Computed values

| Crystal | Space group | Case | Method | Result | expt. |
|---|---|---|---|---|---|
| LuSe3 | Cmcm, #63 | - | r2SCAN+rVV10 | volume 25 Å^3/atom | - |
| Ba2Cu2ThS5 | C2/m | - | r2SCAN meta-GGA | magnetization M 0.0 μB/atom | - |
| Cs2AlAs3O12 | R-3m, #166 | - | r2SCAN meta-GGA | volume 13 Å^3/atom | - |
| TiMo2 | I4/mmm, #139 | - | BEEF-vdW | volume 16 Å^3/atom | - |
| RhIrO4 | P2_1/c, #14 | - | r2SCAN meta-GGA | volume 10 Å^3/atom | - |
| RhAgH2 | R-3m | - | r2SCAN meta-GGA | electrical resistivity due to phonon scattering at 300 K in the direction of highest conductivity, calculated with r²SCAN 7.62 uOhm cm | - |
| wurtzite LiBr | - | - | HSE06 hybrid DFT | theoretical direct gap Eg^dir 6.22 eV | LiBr (Fm-3m): band gap 7.9 eV |
| LiPHF5 | P1 | gap: G0W0 | the Bethe-Salpeter equation (on r2SCAN's bands, from G0W0's gap) | theoretical lowest dipole-allowed excitonic transition energy (using the G_0W_0 gap) 10.25 eV | - |
| NbBe | Cmcm, #63 | - | r2SCAN meta-GGA | D_calc 6.36 g cm⁻³; energy relative to the most stable decomposition products 36 meV per atom; crystal binding energy relative to isolated atoms 5.26 eV per atom; total DOS at the Fermi energy 0.77 per eV per atom | - |
| KGeBr2F | P2_1/m, #11 | - | r2SCAN+rVV10 | volume 31 Å^3/atom | - |
| LiPbF3 | P4mm, #99 | - | r2SCAN meta-GGA | heat of formation -2.8 eV per atom | - |
| InGaI2 | Amm2 | - | r2SCAN, of the electrons alone, at long wavelengths | double refraction 0.150; refractive index n 3.039 | - |
| MoP2 | C2/m | - | r2SCAN+rVV10 | heat of formation -0.5 eV per atom | - |
| ThBi4Te | P4/nmm, #129 | - | r2SCAN meta-GGA | fraction of incident solar radiation absorbed by a flat surface 34 %; Q_LSP (−ε′/ε″) at 633 nm 0.02; reflectance R at λ = 633 nm 63 %; ΔR between polarizations at 633 nm 16 points | - |
| CaCO3 | P6_322, #182 | - | r2SCAN meta-GGA | heat of formation -2.4 eV per atom | CaCO3 (R-3c): formation enthalpy -1206.9 kJ/mol (298 K) |
| NaBiO2 | C2/c, #15 | - | r2SCAN+D3 | D_calc 7.26 g cm⁻³; energy relative to the most stable decomposition products -34 meV per atom | - |